crystal & symmetry & case & theory & remark & result \\
\hline
CsAgF$_{3}$ & #140 & (100)-plane biaxial strain: -3.6% & PET-OMat-S (machine-learned potential) & - & E$_{strain}$ 12.20 meV atom⁻¹; mean in-plane normal stress in the tension-positive convention -3.087 GPa \\
BaPbZr$_{2}$O$_{6}$ & #63 & - & GGA-PBEsol & - & hole effective mass (harmonic mean over directions) 0.754 mₑ \\
GeSiO$_{4}$ & #5 & (001)-plane biaxial strain: -3% & LDA & - & atomic volume 13.5 A^3/atom \\
SnCuO2 & - & sheet & r²SCAN & doubtful & WF 5.38 eV \\